Computed values

- orthorhombic Pd₃Rb₂Se₄ (Fddd, orthorhombic), +2% uniaxial strain along [010], other dimensions held: DFT-PBEsol theoretical minimum direct band gap 1.010 eV
- tetragonal LaNaGe₂O₆ (I4̄2m, tetragonal): HSE06@PBE theoretical minimum direct band gap 2.799 eV
- rhombohedral Al₂PAs (R3m, rhombohedral), +0.5% uniaxial strain along [0001]: GW (G0W0@PBE) theoretical minimum direct band gap 2.958 eV
- tetragonal lutetium oxide iodide (LuOI) (P4/nmm, tetragonal): PBE+D3(BJ) theoretical minimum direct band gap 3.483 eV